formula & case & method & remark & onset of the O K-edge absorption (where the cross-section reaches 0.25 Mb) [eV] & centroid of the O K-edge absorption (over 528 to 548 eV) [eV] & peak energy of the O K-edge absorption (1st of 3 peaks) [eV] & peak energy of the O K-edge absorption (2nd of 3 peaks) [eV] & peak energy of the O K-edge absorption (3rd of 3 peaks) [eV] \\
\hline
a-In-Zn-O (cation ratio In:Zn = 5:1) & O atom (neighbours In at 2.09 Å (which has 5 O), In at 2.19 Å (5 O), In at 2.25 Å (6 O)), defect-free, quenched sample 5, 1 eV broadening, energy scale calibrated to ZnO's measured peak & r2SCAN with half a core hole & such values missed their lab check; a learned potential made the glass & 530.77 & 537.79 & 533.1 & 538.7 & 543.1 \\